substrate-free Hf0.5Zr0.5O2 film 8 cation layers thick, cut parallel to the (011) plane of the monoclinic P21/c crystal, alternating planes of hafnium and zirconium, uptake of 2 H2O per 38 Å² cell on each face by r2SCAN on r2SCAN+rVV10 geometries (remark: not checked against measurements; sensitive to the arrangement of H) -> magnitude of the difference between its faces' vacuum levels 0.12 eV
substrate-free HfO2 film 8 cation layers thick, cut parallel to the (-101) plane of the monoclinic P21/c crystal, 1 O replaced by NH on each surface per 35 Å² cell by PBEsol on r2SCAN+rVV10 geometries (remark: not checked against measurements; sensitive to the arrangement of H) -> magnitude of the difference between its faces' vacuum levels 0.00 eV
a free-standing (001) film of 6 cation layers cut from monoclinic (P21/c) ZrO2, with 2 × (O replaced by NH) on each face per 27 Å² cell by HSE06 on r2SCAN+rVV10 geometries (remark: not checked against measurements; sensitive to the arrangement of H) -> magnitude of the difference between its faces' vacuum levels 0.00 eV, change in ionisation energy from the bare film (from the bulk band edge, mean of both faces) -1.80 eV